crystal & symmetry & system & theory & net Bader charge of one zinc atom located 3.4 Å from the centre of the defect [e] & net Bader charge of one zinc atom located 3.5 Å from the centre of the defect [e] & avg. Bader charge (2 Zn sites, 3.6 Å from defect center) [e] & avg. Bader charge (2 O sites, 4.0 Å from defect center) [e] \\
\hline
wurtzite ZnO & P63mc & Ag on Zn's site next to interstitial H, charge 0 & r²SCAN & 1.27 & 1.27 & 1.27 & -1.27 \\